DFT results

compound; symmetry; method; result
TmAgSe2; P212121, no. 19; DFT-r2SCAN; "per-axis rms displacement of Ag atoms from equilibrium at 298 K 0.168 Å; per-axis rms displacement of Tm atoms from equilibrium at 298 K 0.097 Å; per-axis rms displacement of Se atoms from equilibrium at 298 K 0.100 Å"
Sr(VO)2(PO4)2; Fdd2, no. 43; r²SCAN+U; "per-axis rms displacement of Sr atoms from equilibrium at 298 K 0.085 Å; per-axis rms displacement of V atoms from equilibrium at 298 K 0.064 Å; per-axis rms displacement of P atoms from equilibrium at 298 K 0.061 Å; per-axis rms displacement of O atoms from equilibrium at 298 K 0.083 Å"
AgHfO(PO4); C2/c, no. 15; DFT-r2SCAN; "per-axis rms displacement of Ag atoms from equilibrium at 298 K 0.178 Å; per-axis rms displacement of Hf atoms from equilibrium at 298 K 0.076 Å; per-axis rms displacement of P atoms from equilibrium at 298 K 0.073 Å; per-axis rms displacement of O atoms from equilibrium at 298 K 0.100 Å"
AgAlTeSe; I212121, no. 24; r²SCAN+rVV10; "per-axis rms displacement of Ag atoms from equilibrium at 298 K 0.186 Å; per-axis rms displacement of Al atoms from equilibrium at 298 K 0.117 Å; per-axis rms displacement of Te atoms from equilibrium at 298 K 0.126 Å; per-axis rms displacement of Se atoms from equilibrium at 298 K 0.128 Å"
BeGeAsP; I212121, no. 24; DFT-r2SCAN; "per-axis rms displacement of Be atoms from equilibrium at 298 K 0.088 Å; per-axis rms displacement of Ge atoms from equilibrium at 298 K 0.075 Å; per-axis rms displacement of As atoms from equilibrium at 298 K 0.074 Å; per-axis rms displacement of P atoms from equilibrium at 298 K 0.075 Å"
HgCd2Se2S; Cmc21, no. 36; r²SCAN+rVV10; "per-axis rms displacement of Hg atoms from equilibrium at 298 K 0.186 Å; per-axis rms displacement of Cd atoms from equilibrium at 298 K 0.154 Å; per-axis rms displacement of Se atoms from equilibrium at 298 K 0.137 Å; per-axis rms displacement of S atoms from equilibrium at 298 K 0.135 Å"
SrGeS2; Pmc21, no. 26; DFT-r2SCAN; "per-axis rms displacement of Sr atoms from equilibrium at 298 K 0.100 Å; per-axis rms displacement of Ge atoms from equilibrium at 298 K 0.106 Å; per-axis rms displacement of S atoms from equilibrium at 298 K 0.103 Å"
Mg4MnTe4Se; I-4, no. 82; r²SCAN+rVV10; "per-axis rms displacement of Mg atoms from equilibrium at 298 K 0.138 Å; per-axis rms displacement of Mn atoms from equilibrium at 298 K 0.138 Å; per-axis rms displacement of Te atoms from equilibrium at 298 K 0.128 Å; per-axis rms displacement of Se atoms from equilibrium at 298 K 0.123 Å"